DFT results

PET-OMat-S (machine-learned potential) run on trigonal MgZnPI (P3m1) finished: lowest optical phonon frequency at Γ (imaginary shown as negative) = 50.83 cm-1
PET-MAD-S 1.6 (machine-learned potential) run on monoclinic ordered Si0.5Ge0.125Sn0.375 (P2) finished: lowest optical phonon frequency at Γ (imaginary shown as negative) = 60.06 cm-1
GGA-PBE run on NbSi2 (I4/mmm), on the lattice of MoSi2 finished: lowest optical phonon frequency at Γ (imaginary shown as negative) = 302.4 cm-1
CHGNet 0.3.0 (machine-learned potential) run on L12 AuCu3 (Pm-3m), +3% axial strain along [001] at fixed cross-section finished: lowest optical phonon frequency at Γ (imaginary shown as negative) = 74.26 cm-1